First-principles data

tetragonal tantalum(V) oxide (Ta2O5) [I4/mmm] by r2SCANh -> calculated band gap 2.86 eV; vs experiment: Ta2O5 (phase not stated): band gap 4.2 eV (300 K)